First-principles data

r2SCAN+rVV10 gives SrAs₂O₄ (C2/m, No. 12) a band-gap shift per unit pressure of -79.0 meV/GPa, a calculated slope of E_g versus the natural logarithm of volume of 1.81 eV, a calculated dE_g^dir/d ln V of 1.24 eV and a K of 22.9 GPa.

r²SCAN predicts that the Pt-Ga compound Pt₃Ga (P4/mbm, No. 127) has an abs. cross section per particle volume (small sphere in water, 400–700 nm) of 10 μm²/μm³ and an abs. cross section per particle volume (small sphere in water, 700–1350 nm) of 4.0 μm²/μm³.

r²SCAN predicts that MgIrPtZn (F-43m) has an Ir-5d N(E_F) per eV per Ir atom of 0.48, a Pt-5d N(E_F) per eV per Pt atom of 0.20 and a Zn-3d N(E_F) per eV per Zn atom of 0.012.

r²SCAN predicts that Sc₃PtC (scandium platinum carbide) (Pm-3m, No. 221) has an E_form of -0.81 eV atom⁻¹.

r²SCAN predicts that Ca₂Pt₄AlSi₃ (calcium platinum aluminum silicide) (P-4m2, No. 115) has an electric field gradient V_zz at Ca of 1.47 ×10²¹ V/m², a calcium electric field gradient (EFG) asymmetry parameter of 0.31, an absolute value of the nuclear quadrupole coupling constant of calcium of 1.45 MHz, a highest ν_NQR(Ca) of 0.308 MHz, an electric field gradient V_zz at Al of -1.15 ×10²¹ V/m² and an aluminum electric field gradient (EFG) asymmetry parameter of 0.00.

r²SCAN gives ZrPSe (Immm, No. 71) a ⟨q_Bader⟩(Zr) of 1.86 e, a ⟨q_Bader⟩(P) of -0.90 e and a ⟨q_Bader⟩(Se) of -0.96 e.

r²SCAN gives the Sr-Tl-Pb compound Sr₃Tl₂Pb (Cmmm, No. 65) an interband imaginary permittivity ε″ at 0.5 eV of 84, an interband imaginary permittivity ε″ at 0.75 eV of 51, an interband imaginary permittivity ε″ at 1 eV of 28, an interband imaginary permittivity ε″ at 1.25 eV of 19, an interband imaginary permittivity ε″ at 1.5 eV of 14 and an interband imaginary permittivity ε″ at 2 eV of 6.4.

r2SCAN+U gives Ce4CmO9 (Imm2) a M_tot of 8 μB per formula unit, a magnetization of 0.45 T and a degree of spin polarisation at the Fermi energy of 100 %.